Within r²SCAN+rVV10, the reaction Hf(MeCp)2Me(OMe) → C14H19HfO* + H* (by C-H scission; Hf(MeCp)2Me(OMe) = methoxo(methyl)bis(methylcyclopentadienyl)hafnium) at a full inhibitor layer of acetylacetone (enol) (bound by Hacac → C5H7O2* + ½ H2; 2.5 per nm²), less one molecule per cell, on clean ruthenium (0001) surface (1.57 nm² supercell) (remark: not checked against measurements) is found to have a transition-state energy (relative to the separated reactants) of -0.22 eV, an activation barrier (from the adsorbed state) of 1.07 eV, a shift of the transition-state energy by the inhibitor (inhibited less uninhibited surface, each at its best site) of 2.10 eV and a reaction energy (from the separated reactants to the adsorbed products) of -0.87 eV. The reaction Ru(chd)(CO)3 → Ru(chd)(CO)2* + CO* (Ru(chd)(CO)3 = tricarbonyl(1,3-cyclohexadiene)ruthenium) at a full inhibitor layer of pyridine (bound by pyridine → C5H4N* + ½ H2; 4.5 per nm²) on clean (100)-oriented TiN surface (1.78 nm² supercell) was studied in optB88-vdW//r²SCAN+rVV10 (remark: not checked against measurements; a higher saddle may lie on the way; from a constrained structure, not a true saddle), where its transition-state energy (relative to the separated reactants) equals 1.50 eV and its shift of the transition-state energy by the inhibitor (inhibited less uninhibited surface, each at its best site) equals 2.24 eV. Within rev-vdW-DF2//r²SCAN+rVV10, the reaction Hf(NEtMe)4 → C12H31HfN4* + H* (by C-H scission; Hf(NEtMe)4 = tetrakis(ethylmethylamido)hafnium) at a full inhibitor layer of (dimethylamino)trimethylsilane (bound by SiMe3(NMe2) → SiC5H14N* + ½ H2; 2.0 per nm²), less one molecule per cell, on clean tungsten (110) surface (1.48 nm² supercell) (remark: not checked against measurements) is found to have a transition-state energy (relative to the separated reactants) of -1.21 eV, an activation barrier (from the adsorbed state) of 0.44 eV, a shift of the transition-state energy by the inhibitor (inhibited less uninhibited surface, each at its best site) of 1.61 eV and a reaction energy (from the separated reactants to the adsorbed products) of -2.74 eV. The reaction [C2H3O2]* + Ru(dmbd)(CO)3 → [C2H3O2]Ru(dmbd)(CO)2* + CO (Ru(dmbd)(CO)3 = tricarbonyl(2,3-dimethylbutadiene)ruthenium) at a full inhibitor layer of acetic acid (bound by AcOH + NH2* → C2H3O2* + NH3; 4.3 per nm²), less one molecule per cell, on amorphous Si$_{3}$N$_{4}$ film surface with NH$_{2}$ and NH site densities of 4.3 and 4.3 nm⁻², respectively (1.16 nm² supercell) was studied in HSE06-D3(BJ)//r²SCAN+rVV10 (remark: not checked against measurements; an unconfirmed saddle; its edge-sharing tetrahedra may be unusually reactive; one patch of a glass that a learned potential made; the slab has a lower form), where its transition-state energy (relative to the separated reactants) equals 1.13 eV and its activation barrier (from the adsorbed state) equals 1.95 eV. The reaction [C2H5O]* + HfCl4 → Cl* + [C2H5O]HfCl3 at a full inhibitor layer of ethanol (bound by EtOH → C2H5O* + ½ H2; 5.9 per nm²) on bare Mo(110) (1.54 nm² cell) was studied in r²SCAN+rVV10 (remark: not checked against measurements; the top may be a constrained point on the way into the layer), where its transition-state energy (relative to the separated reactants) equals 0.38 eV. The reaction PH3(g) → PH2* + H* (dissociative adsorption; PH2 goes to the Ga atom and H to the Ge atom) at the two atoms of one dimer (bare Ge and bare Ga) on clean Ge(001)-2×1 (2.56 nm² cell) was studied in RPBE//r²SCAN+rVV10 (remark: r2SCAN+rVV10 missed its lab check on barriers), where its transition-state energy (relative to the separated reactants) equals 0.70 eV and its reverse barrier equals 1.23 eV. The reaction O-H* + Mo(C6H6)2 → O-Mo(C6H6)(C6H6·H)* at a full inhibitor layer of bis(dimethylamino)dimethylsilane (bound by SiMe2(NMe2)2 + H* → SiC4H12N* + C2H7N; 2.1 per nm²) on amorphous SiO2 with 4.1 OH per nm² (1.45 nm² cell) was studied in rev-vdW-DF2//r²SCAN+rVV10 (remark: not checked against measurements; a structure isn't fully relaxed; one patch of a glass that a learned potential made; the slab has a lower form), where its transition-state energy (relative to the separated reactants) equals 1.85 eV, its shift of the transition-state energy by the inhibitor (inhibited less uninhibited surface, each at its best site) equals 1.84 eV and its reaction energy (from the separated reactants to the adsorbed products) equals 1.22 eV. The reaction HfCp(NMe2)3 → Hf(C5H5)(NMe2)2* + NMe2* (HfCp(NMe2)3 = (cyclopentadienyl)tris(dimethylamido)hafnium) at a full inhibitor layer of butanethiol (bound by BuSH → C4H9S* + ½ H2; 6.1 per nm²), less one molecule per cell, on bare Cu(111) (1.48 nm² cell) was studied in optB88-vdW//r²SCAN+rVV10 (remark: not checked against measurements; a surface atom is drawn up, over an unknown barrier; from a constrained structure, not a true saddle; its electronic state is in doubt), where its transition-state energy (relative to the separated reactants) equals 2.75 eV, its activation barrier (from the adsorbed state) equals 3.76 eV and its shift of the transition-state energy by the inhibitor (inhibited less uninhibited surface, each at its best site) equals 3.15 eV. The reaction [C5H7O2]* + MoOF4 → F* + [C5H7O2]MoOF3* at a full inhibitor layer of acetylacetone (enol) (bound by Hacac + OH* → C5H7O2* + H2O; 3.6 per nm²), less one molecule per cell, on amorphous Al$_{2}$O$_{3}$ with 7.2 OH/nm² (1.11 nm² supercell) was studied in HSE06-D3(BJ)//r²SCAN+rVV10 (remark: not checked against measurements; one patch of a glass that a learned potential made; the slab has a lower form), where its transition-state energy (relative to the separated reactants) equals 0.80 eV, its activation barrier (from the adsorbed state) equals 1.96 eV and its reaction energy (from the separated reactants to the adsorbed products) equals 0.02 eV. The reaction Hf-O + H2 → Hf-H + H-O of one molecule with one Hf-O bond in amorphous HfO$_{2}$ network (attack on the Hf of an HfO7 unit at one 1.92 Å bond chosen for a low saddle point, leaving O shared by 2 Hf with a bridging angle of 113°) was studied in rev-vdW-DF2 on r²SCAN+rVV10 geometries (remark: barely checked against measurements; a learned potential made the glass; other bonds change too; probably about 0.2 eV too low, to judge by coupled cluster on molecules; the search is unsure in glasses with a metal; the attacked bond doesn't fully break; a higher saddle may lie on the way), where its transition-state energy (relative to the free gas and the empty glass) equals 0.70 eV and its activation barrier (from the molecule's lowest state beside the bond) equals 0.67 eV. The reaction HfCl4 → HfCl4* (between the inhibitors) at a full inhibitor layer of trimethoxy(propyl)silane (bound by Si(nPr)(OMe)3 + H* → SiC5H13O2* + CH4O; 2.0 per nm²) on amorphous TiO$_{2}$ with 4.1 OH/nm² (1.46 nm² supercell) was studied in ωB97M-V//r²SCAN+rVV10 (remark: not checked against measurements; one patch of a glass that a learned potential made; the top may be a constrained point on the way into the layer), where its transition-state energy (relative to the separated reactants) equals -0.67 eV and its activation barrier (from the adsorbed state) equals 1.00 eV. Within rev-vdW-DF2//r²SCAN+rVV10, the reaction O-H* + MoCl5 → O-MoCl4* + HCl at a full inhibitor layer of acetylacetone (enol) (bound by Hacac + OH* → C5H7O2* + H2O; 2.8 per nm²), less one molecule per cell, on native copper oxide modeled as Cu$_{2}$O(100) with 5.6 bridging OH nm⁻² (1.43 nm² supercell) (remark: not checked against measurements; an unconfirmed saddle) is found to have a transition-state energy (relative to the separated reactants) of -0.92 eV, an activation barrier (from the adsorbed state) of 0.90 eV and a shift of the transition-state energy by the inhibitor (inhibited less uninhibited surface, each at its best site) of 0.57 eV. The reaction Si-N + NH3 → Si-NH2 + H-N of one molecule with one Si-N bond in amorphous Hf$_{2}$Si$_{2}$O$_{5}$N$_{2}$ network (one 1.78 Å bond picked for low TS energy, with 2 O and 2 N on the attacked Si and 1 Si and 3 Hf on the leaving N, whose other bonds make 98°, 112° and 136° with the reacting bond) was studied in PBE0-D3(BJ) on r²SCAN+rVV10 geometries (remark: barely checked against measurements; a learned potential made the glass; probably about 0.2 eV too low, to judge by coupled cluster on molecules; the search is unsure in glasses with a metal; the highest of 2 saddles; a higher saddle may lie on the way), where its transition-state energy (relative to the free gas and the empty glass) equals -0.27 eV. Within HSE06-D3(BJ)//r²SCAN+rVV10, the reaction O-H* + Ru(tmm)(CO)3 → O-Ru(CO)3(tmm·H)* (Ru(tmm)(CO)3 = tricarbonyl(trimethylenemethane)ruthenium) at a full inhibitor layer of butanethiol (bound by BuSH + OH* → C4H9S* + H2O; 3.1 per nm²) on amorphous Ta$_{2}$O$_{5}$ with 4.7 OH/nm² (1.27 nm² supercell) (remark: not checked against measurements; one patch of a glass that a learned potential made; the slab has a lower form) is found to have a transition-state energy (relative to the separated reactants) of 0.99 eV, an activation barrier (from the adsorbed state) of 1.67 eV, a shift of the transition-state energy by the inhibitor (inhibited less uninhibited surface, each at its best site) of 0.85 eV and a reaction energy (from the separated reactants to the adsorbed products) of -0.54 eV.